Compound & Space group & Theory & Result \\
\hline
Bi$_2$MgMnO$_6$ & R3, No. 146 & r2SCAN+SOC & orbital moment μ$_L$ of Mn for spins parallel to [−0.12 1 0.03] -0.019 μ_B; orbital moment μ$_L$ of Mn for spins parallel to [1 0.65 −0.35] -0.018 μ_B \\
Sr$_2$EuSbBr$_3$ & P4/mmm, No. 123 & r2SCAN+SOC & Eu orbital magnetic moment (spin quantization axis along c) 0.001 μ_B; μ$_{orb}$ of Eu (spins ∥ a) -0.017 μ_B \\
Ba2MnP2 & Ibam & r2SCAN+SOC & orbital moment μ$_L$ of Mn for spins parallel to [1 −0.06 0] 0.005 μ_B; orbital moment μ$_L$ of Mn for spins parallel to [0.22 1 0] 0.004 μ_B \\
MnAu3 & I4/mmm & r2SCAN+SOC & orbital moment μ$_L$ of Mn for spins parallel to [0 1 0.36] -0.002 μ_B; μ$_{orb}$ of Mn (spins ∥ a) -0.001 μ_B \\
AgCrSe2 & P63/mmc & r2SCAN+SOC & Cr orbital magnetic moment (spin quantization axis along c) 0.010 μ_B; Se orbital magnetic moment (spin quantization axis along c) 0.006 μ_B; μ$_{orb}$ of Cr (spins ∥ a) -0.009 μ_B \\
HfFeB$_4$ & Cmmm, No. 65 & r2SCAN+SOC & orbital moment μ$_L$ of Fe for spins parallel to [−0.11 1 0] 0.034 μ_B \\
ScCo$_2$NiC & P4/mmm, No. 123 & r2SCAN+SOC & Sc orbital magnetic moment (spin quantization axis along c) -0.008 μ_B; Co orbital magnetic moment (spin quantization axis along c) 0.030 μ_B; μ$_{orb}$ of Sc (spins ∥ a) -0.010 μ_B \\
Ni$_2$PtZn & I-4m2, No. 119 & r2SCAN+SOC & Pt orbital magnetic moment (spin quantization axis along c) 0.069 μ_B \\
NiRh$_2$Cu & Pmm2, No. 25 & r2SCAN+SOC & orbital magnetic moment of copper with spins along the b axis 0.004 μ_B \\
ScNi$_{12}$ & I4/mmm, No. 139 & r2SCAN+SOC & Sc orbital magnetic moment (spin quantization axis along c) -0.006 μ_B; μ$_{orb}$ of Sc (spins ∥ a) -0.006 μ_B \\
Ta6VMn5 & Cmmm & r2SCAN+SOC & V orbital magnetic moment (spin quantization axis along c) -0.084 μ_B; μ$_{orb}$ of V (spins ∥ a) -0.075 μ_B \\
CsMgMoCl$_6$ & P312, No. 149 & r2SCAN+SOC & Cl orbital magnetic moment (spin quantization axis along c) 0.002 μ_B; Cl orbital moment for magnetization along [1 −1 0] 0.002 μ_B \\
RhPt9Cu2 & P4/mmm & r2SCAN+SOC & Rh orbital magnetic moment (spin quantization axis along c) -0.008 μ_B; μ$_{orb}$ of Rh (spins ∥ a) 0.011 μ_B \\
FePd$_2$ & P-3m1, No. 164 & r2SCAN+SOC & Fe orbital magnetic moment (spin quantization axis along c) 0.069 μ_B; μ$_{orb}$ of Fe (spins ∥ a) 0.046 μ_B; μ$_{orb}$ of Pd (spins ∥ a) 0.033 μ_B \\
Sr$_2$FeO$_3$Cl & P4/nmm, No. 129 & r2SCAN+SOC & Fe orbital magnetic moment (spin quantization axis along c) 0.017 μ_B; Fe orbital moment for magnetization along [110] 0.018 μ_B \\
Co5Pt & Amm2 & r2SCAN+SOC & μ$_{orb}$ of Pt (spins ∥ a) 0.086 μ_B; orbital magnetic moment of platinum with spins along the b axis 0.100 μ_B \\
ZrCrGe & Pnma & r2SCAN+SOC & Zr orbital magnetic moment (spin quantization axis along c) -0.011 μ_B; Cr orbital magnetic moment (spin quantization axis along c) -0.018 μ_B; μ$_{orb}$ of Cr (spins ∥ a) -0.017 μ_B \\
NaGdSe$_2$ & R-3m, No. 166 & r2SCAN+SOC & orbital moment μ$_L$ of Gd for spins parallel to [0.10 0.20 1] 0.020 μ_B; μ$_{orb}$ of Gd (spins ∥ a) 0.018 μ_B \\
Fe(NO$_3$)$_3$·5H$_2$O & P-1, No. 2 & r2SCAN+SOC & orbital moment μ$_L$ of Fe for spins parallel to [0.05 0.99 1] 0.014 μ_B; orbital moment μ$_L$ of Fe for spins parallel to [1 −0.09 −0.18] 0.013 μ_B \\
NbNiPt5 & P4/mmm & r2SCAN+SOC & Ni orbital magnetic moment (spin quantization axis along c) 0.006 μ_B; Ni orbital moment for magnetization along [110] 0.030 μ_B \\
MnRuIrAl & F-43m, No. 216 & r2SCAN+SOC & Mn orbital moment for magnetization along [1 −1 1] 0.056 μ_B; Ru orbital moment for magnetization along [1 −1 1] -0.035 μ_B; Ir orbital moment for magnetization along [110] 0.005 μ_B \\
Fe$_2$Ni$_6$Ga & C2/m, No. 12 & r2SCAN+SOC & orbital magnetic moment of iron with spins along the b axis 0.054 μ_B; orbital moment μ$_L$ of Fe for spins parallel to [1 0 0.62] 0.055 μ_B \\
CrRh6Cu & P4/mmm & r2SCAN+SOC & Cr orbital magnetic moment (spin quantization axis along c) 0.015 μ_B; μ$_{orb}$ of Cr (spins ∥ a) 0.022 μ_B \\
ScMn$_4$Al$_8$ & I4/mmm, No. 139 & r2SCAN+SOC & Mn orbital magnetic moment (spin quantization axis along c) 0.020 μ_B; μ$_{orb}$ of Mn (spins ∥ a) 0.015 μ_B \\
Ti$_2$MnSi$_2$ & P4/mbm, No. 127 & r2SCAN+SOC & Ti orbital magnetic moment (spin quantization axis along c) -0.012 μ_B; Mn orbital magnetic moment (spin quantization axis along c) 0.011 μ_B; μ$_{orb}$ of Ti (spins ∥ a) -0.009 μ_B; μ$_{orb}$ of Mn (spins ∥ a) 0.013 μ_B \\
Na3LiMn2O6 & C2/m & r2SCAN+SOC & orbital moment μ$_L$ of Mn for spins parallel to [0.29 0 1] -0.013 μ_B; μ$_{orb}$ of Mn (spins ∥ a) -0.014 μ_B \\
CoPt$_5$Sb & P4/mmm, No. 123 & r2SCAN+SOC & μ$_{orb}$ of Co (spins ∥ a) 0.064 μ_B; Co orbital magnetic moment (spin quantization axis along c) 0.053 μ_B \\
LiCrGeO$_4$ & Imma, No. 74 & r2SCAN+SOC & μ$_{orb}$ of Cr (spins ∥ a) -0.023 μ_B; Cr orbital magnetic moment (spin quantization axis along c) -0.021 μ_B \\
Fe$_2$Co$_3$Pt$_3$ & Pmmm, No. 47 & r2SCAN+SOC & μ$_{orb}$ of Fe (spins ∥ a) 0.064 μ_B; orbital magnetic moment of iron with spins along the b axis 0.072 μ_B \\
TiVS$_2$ & Pmma, No. 51 & r2SCAN+SOC & orbital magnetic moment of titanium with spins along the b axis -0.020 μ_B; μ$_{orb}$ of Ti (spins ∥ a) -0.025 μ_B; μ$_{orb}$ of V (spins ∥ a) -0.022 μ_B \\
Mn$_2$Pd$_6$B & P4/mmm, No. 123 & r2SCAN+SOC & Mn orbital magnetic moment (spin quantization axis along c) 0.012 μ_B; μ$_{orb}$ of Mn (spins ∥ a) 0.012 μ_B \\
CoNiRh$_4$Ga$_2$ & P4/mmm, No. 123 & r2SCAN+SOC & Rh orbital magnetic moment (spin quantization axis along c) 0.026 μ_B; μ$_{orb}$ of Rh (spins ∥ a) 0.023 μ_B \\